a-Hf<sub>0.57</sub>Si<sub>0.35</sub>Sr<sub>0.08</sub>O<sub>1.92</sub> / r2SCAN+rVV10 (remark: a learned potential made the glass) / minimum thermal conductivity κ<sub>min</sub> at 300 K from the Cahill model 0.88 W/(m K) / high-temperature amorphous limit of thermal conductivity (Cahill–Pohl) 0.97 W/(m K) / v<sub>L</sub> 4.68 km/s / v<sub>T</sub> 2.51 km/s
amorphous hafnium silicon yttrium oxynitride (Si/(Hf+Si+Y) = 0.23, Y/(Hf+Si+Y) = 0.18, N/(N+O) = 0.24) / r2SCAN+rVV10 (remark: a learned potential made the glass) / minimum thermal conductivity κ<sub>min</sub> at 300 K from the Cahill model 0.93 W/(m K) / high-temperature amorphous limit of thermal conductivity (Cahill–Pohl) 1.0 W/(m K) / v<sub>L</sub> 5.08 km/s / v<sub>T</sub> 2.62 km/s
amorphous Hf42Al25La21Zr12 oxide / r2SCAN+rVV10 (remark: a learned potential made the glass) / minimum thermal conductivity κ<sub>min</sub> at 300 K from the Cahill model 0.93 W/(m K) / high-temperature amorphous limit of thermal conductivity (Cahill–Pohl) 1.0 W/(m K) / v<sub>L</sub> 5.09 km/s / v<sub>T</sub> 2.65 km/s
amorphous silicon lanthanum oxynitride (La/(Si+La) = 0.39, N/(N+O) = 0.17) / r2SCAN+rVV10 (remark: a learned potential made the glass) / minimum thermal conductivity κ<sub>min</sub> at 300 K from the Cahill model 0.91 W/(m K) / high-temperature amorphous limit of thermal conductivity (Cahill–Pohl) 1.0 W/(m K) / v<sub>L</sub> 5.14 km/s / v<sub>T</sub> 2.74 km/s